First-principles data

WC predicts that TaMo2CN2 in #156 (remark: doubtful: it includes the strain energy of another functional's geometry) has a formation energy of -0.62 eV/atom.